Simulation summary

We ran LDA on r²SCAN+rVV10 geometries on a vacuum-separated HfO₂ (110) slab containing 7 cation layers and constructed from the monoclinic structure (space group P21/c) (zero adsorbate coverage) (remark: not checked against measurements) and found that its surface energy per unit area (mean of both faces) is 1.95 J/m², its ΔE vs. bulk monoclinic (P21/c) is 660.0 meV per cation and its magnitude of the vacuum potential step across the slab is 0.06 eV.
We ran r²SCAN+rVV10 on a free-standing (110) slab of polar orthorhombic (Pca21) ZrO₂ with 8 cation layers (unpassivated surfaces, 1×2 lateral cell, c as the polar axis) (remark: not checked against measurements) and found that its surface energy per unit area (mean of both faces) is 1.89 J/m², its ΔE vs. bulk monoclinic (P21/c) is 581.2 meV per cation, its ΔE_bulk of the parent phase relative to the m-phase (P21/c) is 34.8 meV per cation and its magnitude of the vacuum potential step across the slab is 0.00 eV.
When a vacuum-separated Hf₀.₅Zr₀.₅O₂ (111) slab containing 8 cation layers and constructed from the monoclinic structure (space group P21/c) (alternate-plane Hf/Zr ordering, with in-plane lattice relaxation, areas of the bulk-truncated slab, bare surfaces) is calculated with one-shot HSE06 on r²SCAN+rVV10 orbitals and geometries (remark: not checked against measurements), the surface energy per unit area (mean of both faces) is 1.25 J/m² and the ΔE vs. bulk monoclinic (P21/c) is 239.0 meV per cation.